DFT results

| Formula | Case | Theory | Remark | Solute-induced change in the work of separation per solute atom in the Rice-Wang model, lowest-energy site on either fracture surface (negative = embrittling) [eV] | Segregation-induced change in ideal work of fracture per unit area, solute at its most stable site on either fracture surface [J/m2] |
|---|---|---|---|---|---|
| Cu (fcc) sigma-3 (111)[11̄0] symmetric tilt grain boundary containing Mn | one solute atom per 0.66 nm² | DFT-r2SCAN | only its sign was checked against measurements | -0.16 | -0.04 |